Computed values

tetragonal Ti2Nb2C3 [#139], on the lattice of Ti2W2C3 | DFT (r2SCAN) | calculated band gap 0.00 eV